{"formula": "Sn4Ag2HfCa", "sg": "#123", "xc": "rev-vdW-DF2", "volume [Å³/atom]": 23.6}
{"formula": "ZrHfBa2O6", "sg": "#123", "xc": "PBE+D3(BJ)-ATM", "formation energy [eV/atom]": -3.39}